Computed values

Q: What does r2SCAN give for RbEu(SO$_{4}$)$_{2}$ in C2/c?
A: The u$_{rms}$(Rb) along a at 298 K is 0.130 Å, the rms vibrational amplitude of Rb in the b direction at 298 K is 0.154 Å, the root-mean-square displacement of rubidium along the c axis at 298 K is 0.156 Å, the u$_{rms}$(Eu) along a at 298 K is 0.109 Å, the rms vibrational amplitude of Eu in the b direction at 298 K is 0.091 Å and the root-mean-square displacement of europium along the c axis at 298 K is 0.108 Å.

Task: estimate the r2SCAN result for Dy$_{2}$OS$_{2}$ in Pnma.
Answer: u$_{rms}$(S) along a at 298 K 0.093 Å, rms vibrational amplitude of S in the b direction at 298 K 0.084 Å and root-mean-square displacement of sulfur along the c axis at 298 K 0.081 Å

Task: estimate the r2SCAN result for TlNdMo$_{2}$O$_{8}$ in P4/nnc.
Answer: root-mean-square displacement of oxygen along the c axis at 298 K 0.113 Å and r.m.s. amplitude of thermal vibration of O transverse to the c-axis at T = 298 K 0.113 Å

Task: estimate the r2SCAN result for K2NaRuF6 in P21/c.
Answer: u$_{rms}$(K) along a at 298 K 0.161 Å, rms vibrational amplitude of K in the b direction at 298 K 0.162 Å, root-mean-square displacement of potassium along the c axis at 298 K 0.148 Å, u$_{rms}$(Na) along a at 298 K 0.105 Å, rms vibrational amplitude of Na in the b direction at 298 K 0.104 Å and root-mean-square displacement of sodium along the c axis at 298 K 0.106 Å